DFT results

At the MS0 level, Fe4Nb2Zr2AsP3 (Pm) (remark: doubtful: it includes the strain energy of another functional's geometry) shows a mixing energy relative to ZrNbFe2P2 and ZrNbFe2As2 in the Pmn21 structure of 5.501 meV per atom.
According to MS0, Fe2NbZrAsP (Pmn2_1) (remark: doubtful: it includes the strain energy of another functional's geometry) has a mixing energy relative to ZrNbFe2P2 and ZrNbFe2As2 in the Pmn21 structure of 8.004 meV per atom.